{"compound": "unsupported (101) nanosheet comprising 8 cationic layers of orthorhombic Pca21-HfO2", "system": "polar direction [001], 1×2 periodicity, adsorbed F⁻ (positive face) and F substituting for lattice O (negative face), each at 3 per 73 Å² cell", "method": "r2SCAN+rVV10", "remark": "not checked against measurements", "average Bader charge per cation in cation layer 1 from the P+ surface [e]": 2.64, "average Bader charge per cation in cation layer 2 from the P+ surface [e]": 2.65, "average Bader charge per cation in cation layer 3 from the P+ surface [e]": 2.66, "average Bader charge per cation in cation layer 4 from the P+ surface [e]": 2.66, "average Bader charge per cation in cation layer 5 from the P+ surface [e]": 2.66, "average Bader charge per cation in cation layer 6 from the P+ surface [e]": 2.65}